Calculations on BaSrCu in I4mm with hybrid DFT (HSE06) yield a formation energy of 0.0 eV per atom. Calculations on TaIr$_5$ in Cmmm ((001) biaxial strain, ε$_∥$ = +1.5%, ε$_⊥$ = 0) with hybrid DFT (HSE06) yield a density of states within about 0.2 eV of the Fermi level of 0.400 states/eV per atom, an energy relative to the unstrained cell of 16.67 meV/atom and a mean in-plane stress, positive in tension of 11.76 GPa.